Relaxed structures from a DFT study of RuCp2 adsorbed on aminated monoclinic HfO2(001), with 3.8 bridging NH2 and 3.8 bridging OH per nm²

They can include metastable forms and reference structures, such as a clean host or a free molecule. Learned potentials proposed many of the starting structures, and made any amorphous part.

A slab (C10H34Hf32N8O64Ru), relaxed in r2SCAN+rVV10 with the first 40 atoms held:
149
Lattice="10.179 0 0 0 10.3684 0 0 0 33" pbc="T T F"
H 4.284 1.05 5.001
H 9.373 1.047 5
H 4.287 6.232 5
H 9.374 6.232 5.001
H 3.098 2.048 5.49
H 8.188 2.046 5.488
H 3.101 7.231 5.486
H 8.187 7.23 5.488
N 3.767 1.36 5.815
N 8.857 1.359 5.814
N 3.769 6.543 5.813
N 8.856 6.543 5.814
O 4.429 3.962 6.258
O 9.518 3.962 6.258
O 4.428 9.146 6.258
O 9.518 9.146 6.258
H 0.518 0.019 6.366
H 5.608 0.019 6.365
H 0.519 5.203 6.365
H 5.607 5.203 6.369
O 1.145 0.739 6.639
O 6.234 0.739 6.64
O 1.146 5.925 6.638
O 6.234 5.923 6.642
Hf 2.993 4.974 7.156
Hf 8.082 4.974 7.157
Hf 2.992 10.159 7.157
Hf 8.082 10.158 7.157
Hf 5.071 2.413 7.383
Hf 10.161 2.412 7.382
Hf 5.071 7.597 7.383
Hf 10.16 7.596 7.383
O 1.775 3.385 7.637
O 6.864 3.384 7.637
O 1.775 8.568 7.637
O 6.864 8.569 7.637
O 3.574 1.24 8.471
O 8.664 1.239 8.471
O 3.574 6.424 8.47
O 8.663 6.423 8.471
O 4.038 3.898 8.774
O 9.129 3.897 8.774
O 4.037 9.082 8.776
O 9.129 9.081 8.774
O 0.784 1.688 9.326
O 5.871 1.692 9.33
O 0.783 6.872 9.326
O 5.87 6.877 9.33
Hf 2.465 2.776 9.657
Hf 7.554 2.776 9.657
Hf 2.463 7.96 9.657
Hf 7.554 7.96 9.657
Hf 4.698 0.223 10.11
Hf 9.789 0.222 10.11
Hf 4.698 5.407 10.11
Hf 9.787 5.407 10.11
O 1.319 4.298 10.37
O 6.413 4.304 10.365
O 1.319 9.481 10.374
O 6.411 9.485 10.367
O 3.128 1.333 11.048
O 8.219 1.332 11.045
O 3.128 6.518 11.047
O 8.217 6.517 11.047
O 3.625 3.839 11.329
O 8.715 3.84 11.33
O 3.624 9.025 11.334
O 8.716 9.022 11.332
O 0.344 0.872 12.013
O 5.428 0.865 12.015
O 5.426 6.05 12.018
O 0.342 6.057 12.013
Hf 2.058 4.95 12.268
Hf 7.147 4.95 12.267
Hf 2.058 10.134 12.274
Hf 7.147 10.133 12.267
Hf 4.287 2.401 12.719
Hf 9.381 2.403 12.72
Hf 4.287 7.588 12.723
Hf 9.378 7.586 12.724
O 0.893 3.472 13.037
O 5.991 3.455 13.018
O 5.985 8.646 13.028
O 0.89 8.657 13.043
O 2.711 1.279 13.616
O 7.803 1.277 13.606
O 2.706 6.464 13.612
O 7.8 6.461 13.613
O 3.19 3.94 13.897
O 8.281 3.943 13.9
O 3.189 9.127 13.909
O 8.277 9.123 13.9
O 4.966 1.818 14.751
O 10.054 1.817 14.752
O 4.958 7.008 14.755
O 10.049 7.002 14.761
Hf 1.681 2.761 14.989
Hf 6.777 2.755 14.97
Hf 1.678 7.947 14.996
Hf 6.768 7.942 14.983
Hf 3.751 0.216 15.238
Hf 8.846 0.209 15.224
Hf 3.747 5.403 15.219
Hf 8.837 5.397 15.234
O 5.618 4.457 15.647
O 0.519 4.451 15.7
O 0.525 9.637 15.705
O 5.618 9.635 15.676
H 6.244 5.176 15.934
H 1.141 5.172 15.989
H 6.237 10.345 15.988
H 1.147 10.359 15.994
O 2.303 1.226 16.141
O 7.417 1.226 16.13
O 2.312 6.413 16.141
O 7.392 6.405 16.14
N 2.978 3.836 16.554
N 8.064 3.817 16.557
N 2.985 9.009 16.566
N 8.068 9.006 16.56
H 8.731 3.119 16.866
H 3.668 3.189 16.917
H 3.658 8.324 16.889
H 8.729 8.312 16.888
H 5.123 1.731 17.24
H 7.509 4.063 17.37
H 2.453 4.156 17.36
H 2.48 9.324 17.386
H 7.531 9.301 17.369
H 5.652 5.342 18.052
C 5.068 1.512 18.296
H 2.881 1.604 18.737
H 7.221 1.21 18.791
C 6.196 1.241 19.128
C 3.888 1.461 19.099
C 5.512 5.078 19.088
H 3.298 5.242 19.367
Ru 5.196 3.046 19.844
H 7.609 4.719 19.79
C 4.268 5.023 19.787
C 6.552 4.751 20.011
C 4.289 1.155 20.435
C 5.712 1.019 20.453
C 4.539 4.663 21.142
H 6.314 0.786 21.318
H 3.632 1.04 21.283
C 5.951 4.493 21.281
H 3.806 4.544 21.926
H 6.472 4.222 22.186

A slab (C10H34Hf32N8O64Ru), relaxed in r2SCAN+rVV10 with the first 40 atoms held:
149
Lattice="10.179 0 0 0 10.3684 0 0 0 33" pbc="T T F"
H 4.284 1.05 5.001
H 9.373 1.047 5
H 4.287 6.232 5
H 9.374 6.232 5.001
H 3.098 2.048 5.49
H 8.188 2.046 5.488
H 3.101 7.231 5.486
H 8.187 7.23 5.488
N 3.767 1.36 5.815
N 8.857 1.359 5.814
N 3.769 6.543 5.813
N 8.856 6.543 5.814
O 4.429 3.962 6.258
O 9.518 3.962 6.258
O 4.428 9.146 6.258
O 9.518 9.146 6.258
H 0.518 0.019 6.366
H 5.608 0.019 6.365
H 0.519 5.203 6.365
H 5.607 5.203 6.369
O 1.145 0.739 6.639
O 6.234 0.739 6.64
O 1.146 5.925 6.638
O 6.234 5.923 6.642
Hf 2.993 4.974 7.156
Hf 8.082 4.974 7.157
Hf 2.992 10.159 7.157
Hf 8.082 10.158 7.157
Hf 5.071 2.413 7.383
Hf 10.161 2.412 7.382
Hf 5.071 7.597 7.383
Hf 10.16 7.596 7.383
O 1.775 3.385 7.637
O 6.864 3.384 7.637
O 1.775 8.568 7.637
O 6.864 8.569 7.637
O 3.574 1.24 8.471
O 8.664 1.239 8.471
O 3.574 6.424 8.47
O 8.663 6.423 8.471
O 4.038 3.898 8.774
O 9.129 3.897 8.774
O 4.037 9.082 8.775
O 9.129 9.081 8.774
O 0.784 1.688 9.326
O 5.871 1.692 9.33
O 0.783 6.872 9.326
O 5.87 6.877 9.33
Hf 2.465 2.776 9.657
Hf 7.554 2.776 9.657
Hf 2.463 7.96 9.657
Hf 7.554 7.96 9.657
Hf 4.698 0.223 10.11
Hf 9.788 0.222 10.11
Hf 4.698 5.407 10.11
Hf 9.787 5.407 10.11
O 1.319 4.298 10.37
O 6.413 4.305 10.364
O 1.319 9.48 10.374
O 6.411 9.485 10.367
O 3.128 1.333 11.048
O 8.219 1.332 11.045
O 3.128 6.518 11.046
O 8.217 6.517 11.047
O 3.625 3.839 11.329
O 8.716 3.84 11.33
O 3.624 9.024 11.334
O 8.716 9.022 11.332
O 0.344 0.872 12.013
O 5.428 0.864 12.015
O 5.426 6.05 12.019
O 0.342 6.057 12.013
Hf 2.058 4.95 12.267
Hf 7.147 4.95 12.267
Hf 2.058 10.134 12.274
Hf 7.147 10.133 12.267
Hf 4.287 2.4 12.719
Hf 9.381 2.403 12.72
Hf 4.287 7.588 12.723
Hf 9.378 7.586 12.725
O 0.893 3.472 13.037
O 5.992 3.453 13.016
O 5.985 8.646 13.028
O 0.889 8.657 13.044
O 2.71 1.278 13.617
O 7.804 1.277 13.606
O 2.705 6.464 13.612
O 7.799 6.461 13.614
O 3.19 3.94 13.897
O 8.281 3.943 13.9
O 3.189 9.127 13.909
O 8.277 9.123 13.9
O 4.966 1.818 14.75
O 10.054 1.817 14.752
O 4.958 7.009 14.755
O 10.049 7.002 14.761
Hf 1.682 2.761 14.989
Hf 6.778 2.755 14.969
Hf 1.678 7.947 14.996
Hf 6.768 7.943 14.984
Hf 3.751 0.216 15.238
Hf 8.847 0.209 15.224
Hf 3.747 5.403 15.219
Hf 8.836 5.397 15.234
O 5.618 4.457 15.642
O 0.519 4.451 15.701
O 0.525 9.638 15.706
O 5.618 9.636 15.678
H 6.244 5.176 15.931
H 1.14 5.172 15.989
H 6.237 10.346 15.989
H 1.148 10.358 15.995
O 2.306 1.227 16.143
O 7.418 1.227 16.13
O 2.312 6.413 16.141
O 7.392 6.405 16.14
N 2.978 3.837 16.553
N 8.062 3.817 16.557
N 2.985 9.009 16.566
N 8.068 9.007 16.561
H 8.729 3.12 16.868
H 3.668 3.19 16.916
H 3.658 8.323 16.889
H 8.729 8.313 16.89
H 5.134 1.746 17.249
H 7.505 4.064 17.369
H 2.454 4.157 17.359
H 2.479 9.322 17.387
H 7.532 9.303 17.37
H 5.622 5.385 18.019
C 5.088 1.544 18.309
H 7.246 1.275 18.797
H 2.902 1.614 18.759
C 6.224 1.3 19.139
C 3.912 1.488 19.117
C 5.487 5.13 19.059
H 3.272 5.266 19.343
Ru 5.202 3.101 19.837
H 7.591 4.811 19.757
C 4.246 5.065 19.761
C 6.535 4.828 19.98
C 5.749 1.09 20.469
C 4.324 1.207 20.456
C 4.527 4.723 21.119
H 6.358 0.877 21.334
H 3.672 1.095 21.309
C 5.941 4.575 21.255
H 3.798 4.602 21.907
H 6.468 4.321 22.161
